[MACE-MPA-0 (machine-learned potential)] Al2 O6 Sr1 Ti1 (P4/mmm): formation energy from the elements = -2.75 eV/atom